Simulation summary

The F_O–H_i complex in alpha-alumina (charge -2, C1 symmetry, local vibrational mode: the highest of 3, an asymmetric Al-H-Al stretch) was studied in PBEsol at r2SCAN's lattice (remark: rough, as the stretch pulls hard on its neighbours), where its ω_harm (80-site cell, 1 k-point) equals 2364 1/cm.

Within RPBE at r2SCAN's lattice, the O_N–H_i complex in w-aluminum nitride (charge 0, Cs symmetry, local vibrational mode: the 2nd highest of 3) is found to have a wave number within the harmonic approximation of 1490 1/cm.

gaseous ZrClBr2 (name: dibromochlorozirconium) was studied in ωB97X-D3(BJ), where its harmonic wavenumber of normal mode 1 of 6 in order of increasing frequency equals 50 1/cm, its harmonic wavenumber of normal mode 2 of 6 in order of increasing frequency equals 60 1/cm, its harmonic wavenumber of normal mode 3 of 6 in order of increasing frequency equals 76 1/cm, its harmonic wavenumber of normal mode 4 of 6 in order of increasing frequency equals 257 1/cm, its harmonic wavenumber of normal mode 5 of 6 in order of increasing frequency equals 335 1/cm and its harmonic wavenumber of normal mode 6 of 6 in order of increasing frequency equals 421 1/cm.

Within r2SCAN+rVV10, the band of the antisymmetric Mo-Cl stretch of Cl bonded to Mo (one mode per cell) at the reacting site before the step O-MoCl4* + H2O → O-MoCl3(OH)* + HCl (earlier: MoCl5 binds at O-H and loses Cl as HCl) on OH-terminated α-cristobalite SiO2(101) with 4.9 single Si-OH groups per nm² (in-plane cell area of 1.6 nm²) (remark: such values missed their lab check in r2SCAN+rVV10; less sure, as it couples to atoms that were held) is found to have a wave number (harmonic) of 430 1/cm and a harmonic vibrational frequency upon H-to-D isotopic substitution of 435 1/cm.

Within r2SCAN+rVV10, the band of the bend of OH bonded to two Hf (mixed with the Hf-O stretch of OH bonded to two Hf; the 4th highest in wavenumber of 5 such; one mode per cell) at the reacting site after the step (O)2HfCl2* + H2O → (O)2HfCl(OH)* + HCl (earlier: HfCl4 binds at O-H and loses Cl as HCl, then the grafted group loses Cl as HCl to another O-H) on HfO2(-111) (monoclinic, hydroxylated, terminal OH 2.3/nm², bridging OH 2.3/nm²) (in-plane cell area of 1.3 nm²) (remark: such values missed their lab check in r2SCAN+rVV10; the product may have lower forms; less sure, as it couples to atoms that were held) is found to have a wave number (harmonic) of 624 1/cm.

Within r2SCAN+rVV10, a gain peak (mostly the umbrella of CH3 bonded to Ge) in the infrared difference spectrum (after less before, reacting groups only, field normal to the surface, 20 cm-1 line width) of the step SiH3CH3(g) → SiH3* + CH3* (at neighbouring atoms of two dimers in one row (bare Ge and bare Ge)) on Si(001)-(2×1):H surface (termination intact outside the sites involved) (in-plane cell area of 2.4 nm²) (remark: the product may have lower forms) is found to have a wave number (harmonic) of 1229 1/cm.

Within RPBE at r2SCAN's lattice, the B_Mg–Na_Mg complex in magnesium oxide (space group Fm-3m) (charge 0, Cs symmetry, local vibrational mode: the highest of 4) (remark: its lab check passed, but had no case like this) is found to have a wave number within the harmonic approximation of 1163 1/cm.

A loss peak (mostly the scissor of NH2 bonded to Si) in the infrared difference spectrum (after less before, reacting groups only, field normal to the surface, 20 cm-1 line width) of the step N-HfCl3* + NH3 → N-HfCl2(NH2)* + HCl (earlier: HfCl4 binds at N-H and loses Cl as HCl) on β-Si3N4(0001) with 6.0 NH2 and 6.0 NH per nm² (1.5 nm² cell) was studied in r2SCAN+rVV10 (remark: such values missed their lab check in r2SCAN+rVV10; the product may have lower forms), where its wave number (harmonic) equals 1554 1/cm.

Within rev-vdW-DF2, the band of the rock of CH3 bonded to Si (mixed with the antisymmetric Si-C stretch of CH3 bonded to Si; the 2nd highest in wavenumber of 3 such; 2 modes per cell) at the reacting site after the step O-H* + SiMe3(NMe2) → O-SiMe3* + HNMe2 on Ge(100)-2×1 saturated with one OH and one H per dimer (OH groups aligned on one side of the row) (in-plane cell area of 1.3 nm²) (remark: the product may have lower forms) is found to have an intensity-weighted band center in the harmonic approximation of 739 1/cm.

N on Se's site next to interstitial H in zinc-blende ZnSe (space group F-43m) (charge 0, C3v symmetry, local vibrational mode: the 4th highest of 4) was studied in r²SCAN, where its wave number within the harmonic approximation equals 392 1/cm, its harmonic wavenumber with deuterium substituted for the hydrogen atom of the defect equals 382 1/cm and its harmonic vibrational frequency with the defect's ¹⁴N replaced by ¹⁵N equals 381 1/cm.

Within ωB97X-D3(BJ), gaseous CdI2 (name: cadmium diiodide) is found to have a harmonic wavenumber of normal mode 1 of 4 in order of increasing frequency of 54 1/cm, a harmonic wavenumber of normal mode 2 of 4 in order of increasing frequency of 56 1/cm, a harmonic wavenumber of normal mode 3 of 4 in order of increasing frequency of 161 1/cm and a harmonic wavenumber of normal mode 4 of 4 in order of increasing frequency of 287 1/cm.

The Al_Si–C_Si complex in 4H-silicon carbide (4H polytype, charge -1, C1 symmetry, local vibrational mode: the highest of 3, mostly of atoms other than the defect's C, in a phonon gap) was studied in r²SCAN (remark: its lab check passed, but had no case like this), where its wave number within the harmonic approximation equals 702 1/cm and its ω_harm (¹²C → ¹³C at the defect's C) equals 701 1/cm.

Within r²SCAN, interstitial C in monoclinic ZrO2 (space group P21/c) (charge +4, C1 symmetry, local vibrational mode: the 3rd highest of 4, mostly of atoms other than the defect's C) (remark: its lab check passed, but had no case like this; the structure may be metastable in r2SCAN) is found to have a wave number within the harmonic approximation of 1092 1/cm.

Within PBEsol at r2SCAN's lattice, the N_O–V_Ga complex in beta-gallium oxide (space group C2/m) (charge +4, at a 4-fold site of Ga and a 4-fold site of O, C1 but nearly Cs symmetry, local vibrational mode: the 2nd highest of 3) (remark: its lab check passed, but had no case like this) is found to have a wave number within the harmonic approximation of 1324 1/cm.

The band of the bend of SiH bonded to three Ge (2 modes per cell) at the reacting site before the step Si-H* + HfCl4 → Si-HfCl3* + HCl on Si0.5Ge0.5(100)-(2×1) with the single dangling bond of every dimer atom passivated by H (in-plane cell area of 1.2 nm²) was studied in rev-vdW-DF2 (remark: one random arrangement of the alloy), where its intensity-weighted band center in the harmonic approximation equals 574 1/cm.

The band of the rock of SH2 bonded to Zn (mixed with the bend of SH bonded to Zn; the lower in wavenumber of 2 such; 3 modes per cell) on (110) face of zinc-blende ZnS covered with one H2S per outermost zinc atom, with one in three molecules dissociated into SH and H (in-plane cell area of 1.2 nm²) was studied in r2SCAN+rVV10, where its intensity-weighted band center in the harmonic approximation equals 596 1/cm and its harmonic vibrational frequency upon H-to-D isotopic substitution equals 428 1/cm.

gaseous LaOCl⁺ (doublet, cation of: chlorooxolanthanum) was studied in ωB97X-D3(BJ), where its harmonic wavenumber of normal mode 1 of 3 in order of increasing frequency equals 86 1/cm, its harmonic wavenumber of normal mode 2 of 3 in order of increasing frequency equals 399 1/cm and its harmonic wavenumber of normal mode 3 of 3 in order of increasing frequency equals 562 1/cm.

The band of the rock of CH3 bonded to C (the 2nd highest in wavenumber of 3 such; 2 modes per cell) at the reacting site after the step AsH2C(CH3)3(g) → AsHC(CH3)3* + H* (at two bonded surface atoms (bare Al and bare As)) on clean AlAs(110) (in-plane cell area of 1.4 nm²) was studied in rev-vdW-DF2 (remark: the product may have lower forms), where its intensity-weighted band center in the harmonic approximation equals 1006 1/cm.

gaseous CuI2⁻ (singlet, anion of: copper diiodide) was studied in ωB97X-D3(BJ), where its harmonic wavenumber of normal mode 1 of 4 in order of increasing frequency equals 68 1/cm, its harmonic wavenumber of normal mode 2 of 4 in order of increasing frequency equals 71 1/cm, its harmonic wavenumber of normal mode 3 of 4 in order of increasing frequency equals 137 1/cm and its harmonic wavenumber of normal mode 4 of 4 in order of increasing frequency equals 291 1/cm.

The band of the antisymmetric N-H stretch of weakly hydrogen-bonded NH2 bonded to Ga (the lower in wavenumber of 2 such; 3 modes per cell) on GaN(0001), with NH2 on three in four of the top Ga atoms and NH3 on the rest (1.0 nm² cell) was studied in PBEsol (remark: the slab has an unscreened polarization field), where its intensity-weighted band center in the harmonic approximation equals 3378 1/cm.